First-principles data

We ran DFT-r2SCAN on Be15Cu2Nb2 (space group R-3m) and found that its volume is 9.2 Å³/atom.
When MoCa3O5 (space group P-1) is calculated with DFT-r2SCAN, the formation energy is -2.79 eV/atom.
We ran DFT-r2SCAN on Ga2Co3Fe3 (space group Pmmm) and found that its shear modulus is 84 GPa and its Young's modulus is 218 GPa.
We ran r2SCAN+rVV10 on Zr2Sc6S9 (space group P-31m) and found that its magnetic moment is 0.00 μB/atom.
We ran r2SCAN+rVV10 on the (411) surface plane of Fe7Ge (space group Im-3m) and found that its surface energy is 2.72 J/m2.
When FeMn4VC2 (space group P-1) is calculated with DFT-r2SCAN, the density is 6.97 g/cm³, the energy above competing phases is 188 meV/atom, the cohesive energy is 4.70 eV/atom and the states at Fermi level is 0.56 per eV per atom.
We ran DFT-HSE06 on Gd3Y13O24 (space group P1) and found that its calculated band gap is 5.52 eV.
When Ti2O7S (space group Cccm) is calculated with DFT-r2SCAN, the volume is 13.0 Å³/atom.